LaCu$_{2}$AlGe (P4/nmm, tetragonal) by DFT (r2SCAN) → L* value 74, a* (CIELAB colour) 1, yellowness (b*) 1, C* value in CIELAB color space 1
Ca$_{5}$Au$_{4}$Ge (P4/mmm, tetragonal) by DFT (r2SCAN) → L* value 78, a* (CIELAB colour) 18, yellowness (b*) 11, C* value in CIELAB color space 21